DFT results

[HSE06] a-InGaZnO4:H_i, site-averaged (5 sites), 2 In around each site (remark: a learned potential made the glass; not checked against measurements; in r2SCAN it would probably ionise first at some sites; a larger cell would probably lower r2SCAN's barrier at most sites): minimum one-step migration barrier of H from a metal cation to a lattice oxygen, giving OH, in the -1 charge state = 1.11 eV
[HSE06] a-SnO2:H_i, mean over 3 sites with 3 Sn around the hydroxyl's O (remark: a learned potential made the glass; not checked against measurements): smallest single-jump barrier for the proton to move to another O, charge +1 = 0.68 eV